Crystal & Symmetry & Case & Method & Remark & Result \\
\hline
Co$_3$AlSi$_5$ & No. 15 & - & r2SCAN meta-GGA & - & E$_{ads}$ of H$_2$O (r2SCAN) -0.99 eV; E$_{ads}$ of NH$_3$ (r2SCAN) -1.40 eV; adsorption energy of H$_2$O relative to that of NH$_3$ at the r²SCAN level 0.412 eV \\
Cu2Ge3O8 & C2/m & - & r2SCAN+U & - & volumetric mass density 5.87 g/cm3; E$_{compound}$ − E$_{competing}$ phases 61 meV/atom \\
Ca2PbGe2 & P4/mbm & (110) surface & r2SCAN meta-GGA & - & surface energy per unit area 0.6 J m⁻² \\
titanium pyroarsenate (100) & No. 15 & - & r2SCAN meta-GGA & - & E$_{vac}$ − E$_{VBM}$ 9.2 eV \\
Ca2Rh3P3 & Immm & (015) surface & r2SCAN meta-GGA & - & surface energy per unit area 1.1 J m⁻² \\
Rh$_2$As (210) & No. 62 & - & DFT (PBEsol) & - & vacuum work function 4.9 eV \\
WNiP2 & P63/mmc & - & r2SCAN meta-GGA & - & atomic volume 13 Å3/atom \\
Sc$_4$GeTe$_4$ & No. 166 & - & r2SCAN meta-GGA & - & net magnetization 0.0 μB/atom \\
CaRh$_4$Ge$_6$ & No. 121 & He interstitial ($\mathrm{He_{i}}$) & DFT (PBEsol) & - & E$_b$ of one added He atom -1.35 eV; ΔV$_{rel}$(He_i) 3.6 Å^3; ΔM$_{tot}$ of the cell on adding one He atom 0.00 μB \\
Hg7Cd4MoTe8S4 & P1 & - & r2SCAN+rVV10 & - & bulk modulus K 45 GPa \\
NaZn$_2$GaSe$_4$ & No. 121 & - & r2SCAN+rVV10 & - & computed direct band gap 1.87 eV \\
SrCd$_3$O$_4$ & No. 221 & - & r2SCAN+rVV10 & - & atomic volume 14 Å3/atom \\
NbRh & No. 10 & - & r2SCAN meta-GGA & - & enthalpy of formation -0.4 eV per atom \\
Bi$_7$Cu$_{16}$MnO$_{32}$ & No. 5 & - & r2SCAN+U & - & enthalpy of formation -1.0 eV per atom \\
InSnSb & No. 156 & - & the RPA on formation and cohesion (on r2SCAN's orbitals) & from white Sn & formation energy in the random phase approximation -0.02 eV per atom \\
Ca$_7$MgF$_{16}$ & No. 225 & - & PBE0 & - & atomic volume 13 Å3/atom \\
scandium pyrogermanate & No. 2 & - & r2SCAN meta-GGA & - & atomic volume 12 Å3/atom \\
Li$_3$CuMg$_8$In$_4$S$_{16}$ & No. 8 & - & r2SCAN meta-GGA & - & computed VBM–CBM gap 2.0 eV \\
BaAgIn$_4$ & No. 63 & - & r2SCAN meta-GGA & - & enthalpy of formation -0.4 eV per atom \\
Ir$_3$Al$_4$ & No. 166 & - & r2SCAN meta-GGA & - & net magnetization 0.0 μB/atom \\
HfTi$_4$B$_5$ & No. 87 & - & r2SCAN meta-GGA & - & atomic volume 12 Å3/atom \\
keutschite (AgCu$_2$AsS$_4$) & - & missing Cu atom ($\mathrm{v_{Cu}}$) & a hydrogen-like model (on r2SCAN's band mass) & a hydrogen-like estimate & defect acceptor level above the valence band edge 0.04 eV; deepest defect level measured from the nearest band edge 0.04 eV \\
SrAl2SiO3N2 & P212121 & - & r2SCAN meta-GGA & - & bulk modulus K 126 GPa \\
Mn3Co4Si & R-3m & (01-15) surface & r2SCAN meta-GGA & - & surface energy per unit area 2.6 J m⁻² \\